Calculated properties

harmonic transition-state theory on optB88-vdW//rev-vdW-DF2 gives the reaction of adsorbed Al(C2H5)3F with adsorbed TiF3 to give adsorbed Al(C2H5)2F and adsorbed Ti(C2H5)F3 on Al-terminated γ-TiAl(110) (remark: the same calculation in rev-vdW-DF2 missed its lab check on barriers; a lower minimum lies just before the saddle) a log10 of the forward rate constant in site⁻¹ s⁻¹ at 200 °C and unit coverages of 5.4, a log10 of the forward rate constant in site⁻¹ s⁻¹ at 300 °C and unit coverages of 6.6 and a log10 of the forward rate constant in site⁻¹ s⁻¹ at 400 °C and unit coverages of 7.6. PBE0-D3(BJ)//ωB97X-D3(BJ) predicts that the gas-phase ion-pair dissociation e⁻ + RuBr2 → RuBr⁺ + Br⁻ + e⁻ (remark: not checked against measurements) has a thermochemical onset at 0 K of 8.18 eV. r2SCAN predicts that N in an interstitial position in 4H-carborundum (P6_3mc) (total spin moment of 1 μB in the 0 charge state and 0 μB in the -1 charge state, with a metastable structure in the -1 charge state) (remark: such energies were too low in their lab check) has a vertical photoionization energy for electron emission from charge state -1 of 1.60 eV and a vertical transition energy for radiative hole capture, initial charge state -1 of 1.01 eV. HSE06 on r2SCAN geometries gives an O atom (bonded to 1 In and 3 Ga; 3.75 Å from the defect) at interstitial H (charge +1; as a hydroxyl; nearest metals In at 2.7 Å, In at 2.7 Å, In at 2.7 Å, Ga at 3.0 Å and In at 3.3 Å) in indium gallium oxide (amorphous, 1 In per 1 Ga) (remark: such values missed their lab check; a learned potential made the glass) a nuclear quadrupole coupling constant C_Q of ¹⁷O of -3.50 MHz.